Simulation summary

When Au2In2CuSb [R3m] is calculated with PBEsol, the N(E) within ~0.2 eV of E_F is 0.361 states/eV per atom.